Calculated properties

We ran r2SCAN+U on MnFe2TiO6 (R-3) and found that its net moment is 0.00 μB/atom.
When TaW₆ (R3̄m) is calculated with r2SCAN+D4, the density is 18.98 g/cm³, the energy above competing phases is 2 meV/atom and the states at Fermi level is 0.35 per eV per atom.
We ran a fit to the RPA's screening (on r2SCAN's bands) on Cs2GeO3 (C2/m) and found that its inverse range of the screening is 1.30 Å⁻¹.
When Cs₄Hg₃ZnIn₂Al₂Te₁₂ (C2/c) is calculated with r²SCAN, the density is 5.28 g/cm³, the energy above competing phases is 2 meV/atom and the cohesive energy is 2.62 eV/atom.
When a (101̄1)-oriented surface of CuTaSe₂ (P6₃mc) is calculated with r²SCAN, the surface energy is 0.69 J/m2.
When lead selenohypodiphosphate (R3̄) is calculated with r²SCAN, the calculated least direct gap is 1.90 eV.
When K₂InGaSn₄ (P2₁2₁2₁) is calculated with HSE06, the calculated least direct gap is 1.19 eV.
We ran r²SCAN on Sc₃HfN₄ (Cmmm) and found that its energy of formation is -2.18 eV/atom.